DFT results

Crystal, Symmetry, System, Theory, Remark, Isotropic hf interaction constant a of ⁶⁹Ga [MHz], ⁶⁹Ga anisotropic hyperfine parameter b (A∥ = a + 2b) [MHz]
gallium nitride (GaN), -, "magnesium–vacancy defect pair (Mg_Ga–V_N), charge +1, spin 1/2, about Cs symmetry, nucleus: Ga with 3 N at 1.89 to 1.90 Å, with the most spin, mean of 2 alike", HSE06, this charge is never the stable one; the isotropic part lacks core polarization, 92.5, 32.0
indium gallium zinc oxide (InGaZnO4), "P2/m, monoclinic", "indium vacancy, Ga and Zn ordered in rows, charge -1, spin 1, on the In site with 6 O at a mean 2.19 Å, about C2h symmetry, nucleus: Ga with 5 O at 1.87 to 2.17 Å, 3.7 Å from the atom with the most spin, mean of 4 alike", r2SCAN on HSE06 geometries, this charge is never the stable one; the isotropic part lacks core polarization; in a test radical the isotropic part was over 25% off the all-electron value, -3.39, 0.17